Computed values

At the r2SCAN level, hcp-Ru STGB (11$\bar{2}$2)[1$\bar{1}$00] with N solute (areal solute density 1/0.95 nm⁻²) (remark: not checked against measurements; the host has moments that may be an artifact) shows a free-surface segregation energy from an interstitial site in bulk Ru (negative if bound), solute left where the cleavage finds it of -2.79 eV.

According to r2SCAN, N at the coincidence interface of Ru(0001) with N-terminated TiN(111) (1.01 nm² of interface per solute atom, surface cell ratio 16:13, relative rotation 13.9°, residual TiN strain 0.3% / 0.3%) (remark: not checked against measurements; an idealized interface, with no sites tried inside the TiN) has a free surface segregation energy, bulk Ru interstitial site → TiN fracture surface (negative when surface-bound) of -1.10 eV.